formula & system & method & remark & shortest bond from adsorbate O to surface Nb [Å] \\
\hline
CH3CH2OH on clean Nb(110) & associative (non-dissociative) adsorption at 0.81 nm⁻² & vdW-DF2 & at best metastable, as a reacted form is lower in r2SCAN+rVV10 & 2.51 \\